DFT-PBE run on Y₂CrVO₆ (space group No. 14) finished: atomic volume = 11.2 Å³ per atom